With r2SCAN+U+rVV10, we obtain for Ca2CoRuO6 (C2/m) a ρ_calc of 5.20 g/cm³ and a decomposition energy (negative if stable) of 27 meV per atom.
With r2SCAN+rVV10, we obtain for K₃LuI₆ (C2) a volume of 45.5 A^3/atom.
Calculations on tetragonal zircon BiVO₄ with r²SCAN yield a calculated lowest direct bandgap of 2.87 eV.
Calculations on CsKTe₃ (Pmmm) with PBE yield an enthalpy of formation of -0.72 eV per atom.
With PBE, we obtain for Zr₃Pt₄Si₄ (Immm) a magnetization M of 0.00 μ_B/atom.
Calculations on AgI (P6₃/mmc) with HSE06 yield a calculated Eg of 1.42 eV. When AgI (phase not stated) is measured, the band gap is 2.82 eV.
With r²SCAN, we obtain for LiOsIF₅ (P1̄) an enthalpy of formation of -2.02 eV per atom.
Calculations on Ta₂Nb₅C₃Te₈ (P3̄m1) with PBE yield a ρ_calc of 7.71 g/cm³, a decomposition energy (negative if stable) of 25 meV per atom, a cohesive energy of the solid of 5.71 eV per atom and a D(EF) of 0.35 per eV per atom.